DFT results

## monoclinic Hf₂CN (space group C2/m), -3% [100] uniaxial strain, lateral dimensions fixed
PBEsol results
mean NN distance: 2.228 Å
smallest first-neighbour distance of carbon: 2.207 Å
longest C–neighbour distance in the first coordination sphere: 2.286 Å

## SnZnTe2, sheet, +1.5% biaxial strain in its plane
PBEsol results
mean NN distance: 2.703 Å
vertical height h between the lowest and highest atoms: 4.949 Å
smallest first-neighbour distance of tin: 2.731 Å
longest Sn–neighbour distance in the first coordination sphere: 2.935 Å

## NbMoS3Se (space group P3m1), +2.4% biaxial strain in the (10-10) plane, other dimensions held
rev-vdW-DF2 results
mean NN distance: 2.467 Å
smallest first-neighbour distance of selenium: 2.543 Å
longest Se–neighbour distance in the first coordination sphere: 2.560 Å

## hexagonal GaBNSb (space group P6̄m2), fixed AlBNSb cell
PBE+D3(BJ) results
mean NN distance: 2.008 Å
mean distance d_avg of the 3 nearest atoms from the Ga site: 2.008 Å

## CoNi2 (space group P-3m1), +4.5% shear strain between [1-100] and [0001]
r2SCAN results
mean NN distance: 2.440 Å
smallest first-neighbour distance of nickel: 2.440 Å
longest Ni–neighbour distance in the first coordination sphere: 2.526 Å

## LiCuBr2 (space group P4/mmm), on the lattice of LiCuCl2
PBE results
mean NN distance: 2.570 Å
mean distance d_avg of the 6 nearest atoms from the Br site: 2.572 Å

## IrPt7Si8 (space group Pm), +3% biaxial strain in the (100) plane, other dimensions held
r2SCAN results
mean NN distance: 2.428 Å
smallest first-neighbour distance of platinum: 2.417 Å
longest Pt–neighbour distance in the first coordination sphere: 3.064 Å

## PbSiGe2 (space group P-4m2), +4.5% shear strain between [100] and [001]
PBEsol results
mean NN distance: 2.498 Å
smallest first-neighbour distance of germanium: 2.438 Å
longest Ge–neighbour distance in the first coordination sphere: 2.698 Å